DFT results

| Crystal | Symmetry | System | Method | Electron affinity [eV] |
|---|---|---|---|---|
| AgGaOS (0 0 1) | P21/c, no. 14 | 11.6 Å thick film | HISS | 4.04 |